(100)-cut slab of alpha-PbO$_{2}$-type GeO$_{2}$ (Pbcn) with 6 cationic layers and vacuum on both sides, 3 adsorbed H$_{2}$O per face per 25 Å² surface unit cell, indices based on a 4.3 × 5.3 × 4.8 Å unit cell by r2SCAN+rVV10 (remark: not checked against measurements; some molecules are loosely bound and turn easily; sensitive to the arrangement of H) → mean Bader charge of H2O bound to no cations (at the face with the lower vacuum level) 0.02 e